Computed values

monoclinic SnSiO$_{4}$ (C2), -2% uniaxial strain parallel to [001]
functional: DFT (PBE)
first-shell Si bond distance (max.): 1.641 Å
mean transverse normal strain: 0.235 %

orthorhombic WCrSi$_{4}$ (Cmmm), -1.6% (001) biaxial strain
functional: DFT (LDA)
first-shell Si bond distance (max.): 2.563 Å
out-of-plane strain normal to (001): 0.583 %

monoclinic Ni$_{2}$Pt$_{2}$GeSi$_{3}$ (Pm), -1.6% uniaxial strain parallel to [010]
functional: DFT (PBE)
first-shell Si bond distance (max.): 2.824 Å
mean transverse normal strain: 0.608 %

monoclinic SnSi$_{7}$Ge$_{8}$ (Pm), -2% (100) biaxial strain
functional: DFT (PBEsol)
first-shell Si bond distance (max.): 2.426 Å
out-of-plane strain normal to (100): 1.371 %

C49 titanium disilicide (Cmcm), +1.5% uniaxial strain parallel to [010]
functional: DFT (PBEsol)
first-shell Si bond distance (max.): 3.138 Å
mean transverse normal strain: -0.235 %

Zr4SiC (Imma), +1.6% biaxial strain in the (001) plane
functional: DFT (PBEsol)
first-shell Si bond distance (max.): 2.568 Å
out-of-plane strain normal to (001): -1.922 %

Si2CN4 (Aea2), -1% biaxial strain in the (001) plane
functional: DFT (PBE)
first-shell Si bond distance (max.): 1.733 Å
out-of-plane strain normal to (001): 0.382 %

orthorhombic SiGe (Pnma), +1% uniaxial strain parallel to [010]
functional: DFT (PBE)
first-shell Si bond distance (max.): 2.443 Å
mean transverse normal strain: -0.173 %

orthorhombic CoNi$_{4}$Si$_{10}$ (Immm)
functional: DFT (PBEsol)
first-shell Si bond distance (max.): 2.709 Å

monoclinic HfTi$_{3}$Si$_{4}$ (Pm), +1% uniaxial strain parallel to [010]
functional: DFT (PBE)
first-shell Si bond distance (max.): 2.848 Å
mean transverse normal strain: -0.287 %

monoclinic Co$_{3}$Ni$_{2}$Si$_{10}$ (C2/m), +2% uniaxial strain parallel to [010]
functional: DFT (PBE)
first-shell Si bond distance (max.): 2.729 Å
mean transverse normal strain: -0.558 %

GeSi5C2 (Pmm2)
functional: DFT (PBE)
first-shell Si bond distance (max.): 2.315 Å

orthorhombic Pd$_{2}$GeSi (Pmc2$_{1}$), +1.5% (001) biaxial strain
functional: DFT (PBEsol)
first-shell Si bond distance (max.): 2.863 Å
out-of-plane strain normal to (001): -1.298 %

GeSiO4 (Cmmm), +1.6% uniaxial strain along [100]
functional: DFT (PBEsol)
first-shell Si bond distance (max.): 1.833 Å
mean transverse normal strain: -0.185 %

PtNi5Ge2Si4 (Pm), +1.5% biaxial strain in the (010) plane
functional: DFT (PBEsol)
first-shell Si bond distance (max.): 2.780 Å
out-of-plane strain normal to (010): -2.202 %

monoclinic Co$_{2}$GeSi (P2$_{1}$), +1% (001) biaxial strain
functional: DFT (PBEsol)
first-shell Si bond distance (max.): 2.814 Å
out-of-plane strain normal to (001): -0.845 %

orthorhombic TiMoSi$_{4}$ (Amm2), +0.8% uniaxial strain parallel to [100]
functional: DFT (PBEsol)
first-shell Si bond distance (max.): 2.770 Å
mean transverse normal strain: -0.410 %

orthorhombic Co$_{4}$NiSi$_{10}$ (Immm), at 2 GPa
functional: DFT (r2SCAN)
first-shell Si bond distance (max.): 2.674 Å
relative change in volume ΔV/V$_{0}$: -1.002 %

monoclinic WTi$_{3}$Si$_{3}$Ge (Pm), +1.2% (001) biaxial strain
functional: DFT (r2SCAN)
first-shell Si bond distance (max.): 3.054 Å
out-of-plane strain normal to (001): -0.935 %

SnGe2Si3N8 (C2/m), +2.4% uniaxial strain along [100]
functional: DFT (PBEsol)
first-shell Si bond distance (max.): 2.004 Å
mean transverse normal strain: -0.448 %

orthorhombic Pt$_{2}$GeSi (Pmn2$_{1}$), +1.5% (001) biaxial strain
functional: DFT (PBE)
first-shell Si bond distance (max.): 2.680 Å
out-of-plane strain normal to (001): -1.491 %

monoclinic CoNi$_{7}$Ge$_{4}$Si$_{4}$ (Pm), +1% (010) biaxial strain
functional: DFT (r2SCAN)
first-shell Si bond distance (max.): 2.723 Å
out-of-plane strain normal to (010): -1.595 %

orthorhombic ZrTa$_{3}$Si$_{4}$ (Pmm2)
functional: DFT (LDA)
first-shell Si bond distance (max.): 2.995 Å

monoclinic Ge$_{5}$Si$_{9}$ (C2), -0.8% (001) biaxial strain
functional: DFT (PBE)
first-shell Si bond distance (max.): 2.424 Å
out-of-plane strain normal to (001): 0.469 %

TiGeSiO6 (P2), -3% uniaxial strain along [010]
functional: DFT (r2SCAN)
first-shell Si bond distance (max.): 1.618 Å
mean transverse normal strain: 1.303 %

orthorhombic W$_{2}$Si$_{3}$Ge (Amm2), +0.8% (001) biaxial strain
functional: DFT (r2SCAN)
first-shell Si bond distance (max.): 2.689 Å
out-of-plane strain normal to (001): -0.277 %

NbV2WSi8 (Pmmm), at 4 GPa
functional: DFT (PBE)
first-shell Si bond distance (max.): 2.755 Å
relative change in volume ΔV/V$_{0}$: -2.090 %

orthorhombic silicon(IV) oxide (SiO$_{2}$) (Pna2$_{1}$), -1.5% uniaxial strain parallel to [001]
functional: DFT (PBE)
first-shell Si bond distance (max.): 1.627 Å
mean transverse normal strain: 0.055 %

orthorhombic Zr$_{2}$VRu$_{3}$Si$_{3}$ (Amm2)
functional: DFT (PBEsol)
first-shell Si bond distance (max.): 2.764 Å

SnSi2CGe2 (Imm2), +2.4% biaxial strain in the (001) plane
functional: DFT (PBEsol)
first-shell Si bond distance (max.): 2.375 Å
out-of-plane strain normal to (001): -2.183 %

MnP-type NiSi (Pnma), at 10 GPa
functional: DFT (PBEsol)
first-shell Si bond distance (max.): 2.614 Å
relative change in volume ΔV/V$_{0}$: -4.800 %

orthorhombic Ge$_{5}$Si (Imm2)
functional: DFT (PBEsol)
first-shell Si bond distance (max.): 2.419 Å